Crystal; Space group; Case; Theory; Electron effective mass [m_e]
sodium orthoantimonate; P-43n, no. 218; -; r2SCAN; 0.43
WMoS2Se2; P-6m2, no. 187; -1% uniaxial strain along [1-100]; PBE; 0.65